Calculations on an O vacancy near the interface of nitrided SiO2 on the polar faces of 4H-SiC (3.0 Å into the amorphous SiO2 from interface 1, the Si face, (0001), of 4H-SiC against nitrided SiO2, at a site bonded to 2 Si) with TASK (remark: one site in one model; a lower state of another sort isn't counted; the same calculation in HSE06 missed its lab check) yield an ε(+2/0) − E_VBM, 4H-SiC of 0.46 eV.